We ran r2SCAN meta-GGA on Cl substituting for I (site 1 of 4) in NaCa2TlI6 (Amm2) (1 in 18) and found that its lattice constant a is 11.37 Å, its lattice constant b is 4.521 Å, its lattice constant c is 14.96 Å, its mean distance from the doped site to its 4 nearest neighbours is 3.069 Å and its change in volume per atom is -1.657 %.
We ran DFT (PBEsol) on a palladium-for-silicon substitution in α-cristobalite O$_{2}$Si (P4$_{1}$2$_{1}$2) (1 in every 8 substituted) and found that its net spin moment of the cell is 2 μB and its largest spin moment on one atom is 0.684 μB.
We ran revPBE0 on a germanium-for-phosphorus substitution in O$_{8}$P$_{2}$SrTi (C2/c) (1 in every 8 substituted) and found that its calculated gap between filled and empty levels is 3.048 eV, its net spin moment of the cell is 1 μB and its largest spin moment on one atom is 0.795 μB.
We ran r2SCAN meta-GGA on the neutral nitrogen interstitial in AgBaGa$_{6}$ (P4/mmm) (simulation box of 32 atoms) and found that its largest shift of a host atom is 0.422 Å.
When a neutral arsenic vacancy defect (site 3 of 6) in Al$_{2}$As$_{3}$In (P3m1) (simulation box of 36 atoms) is calculated with r2SCAN meta-GGA, the mean outward shift of the defect site's first shell of neighbours is -0.217 Å and the largest shift of a host atom is 0.453 Å.
We ran HSE06 hybrid DFT on the (100) surface of Zn5SeTe4 (I-4m2) (4.2 Å film) and found that its ionization energy is 5.91 eV.
When an antimony-for-germanium substitution (site 1 of 4) in Ge$_{4}$LaNi$_{2}$Y (C2) (1 in every 16 substituted) is calculated with DFT-LDA (remark: doubtful: it includes the strain energy of another functional's geometry), the substitution energy is 0.47 eV.
We ran DFT (PBEsol) on a nitrogen-for-oxygen substitution in Li$_{6}$O$_{6}$U (R-3m) (1 in every 24 substituted) and found that its lattice constant a is 8.360 Å, its lattice constant c is 7.361 Å, its mean distance from the doped site to its 5 nearest neighbours is 2.025 Å and its change in volume per atom is 0.117 %.
We ran DFT (PBEsol) on a sulfur-for-oxygen substitution (site 8 of 9) in CaGeO$_{3}$ wollastonite (P-1) (1 in every 18 substituted) and found that its substitution energy is 2.99 eV.
When CuHg2BS4 (I-4) is calculated with PET-OMAD-S (machine-learned potential) (remark: without LO-TO splitting), the highest zone-center phonon is 610 cm⁻¹.
When W (Im-3m) is measured, the work function is 5.3 eV (single crystal, (110) face, approximate consensus of macroscopic specimens). When A15 W (110) (11.6 Å thick) is calculated with HSE06 hybrid DFT, the work function is 4.73 eV.
We ran r2SCAN meta-GGA on GeSc$_{5}$Se$_{5}$ (100) (C2/m) (11.4 Å thick) and found that its surface energy is 1.31 J/m².